DFT results

Formula; System; Functional; Remark; O K-edge absorption threshold (taken at a cross-section of 0.25 Mb) [eV]; O K-edge XAS intensity-weighted average energy (IWAE, 528–548 eV) [eV]; O K-edge XAS peak position (1st of 2 peaks) [eV]; Position of the 2nd of 2 oxygen K-edge absorption peaks [eV]
InGaZnO4 in the amorphous phase; O atom (neighbours Ga at 1.84 Å (which has 4 O), Zn at 1.91 Å (4 O), Zn at 2.24 Å (4 O), In at 2.27 Å (5 O)), undefected host, quenched structure no. 2, broadening width 1 eV, energies corrected to reproduce the experimental peak in ZnO; LAK with a full core hole on r2SCAN geometries; "such values missed their lab check; a learned potential made the glass"; 532.21; 538.36; 534.1; 536.1